At the r2SCAN level, the (213) surface of MnAl₃ (I4/mmm) shows a surface energy of 1.21 J/m². At the r2SCAN+U level, BaY₂CoO₅ (Immm) shows a shear modulus of 71 GPa and a Young's modulus of 181 GPa.